Computed values

SmSI-type HfNCl, O_{Cl} center, +1.6% biaxial strain in the (0001) plane (indexed on the ordered cell), 25% O doping by DFT-LDA → computed largest energy gap near the Fermi level 1.409 eV, computed highest occupied to lowest unoccupied eigenvalue gap 0.000 eV; vs lab value: undoped HfNCl (β, R-3m): band gap 3.5 eV (indirect, approximate)
Mo₂S₃Se (#6), isolated sheet, thickness of 2 layers by SCAN (remark: doubtful) → electron affinity 4.99 eV
In2Bi (P-6m2), (11-20) surface, 5.4 Å film by GGA-PBEsol → surface formation energy 0.34 J m-2
InYSc₂N₄ (#25), neutral V_{N} center (site 2 of 4), cell size N_atoms = 32 by GGA-PBE → computed largest energy gap near the Fermi level 0.810 eV, computed highest occupied to lowest unoccupied eigenvalue gap 0.000 eV